r2SCAN predicts that MgPdGa [I4mm] has a ΔH$_f$ of -0.57 eV/atom.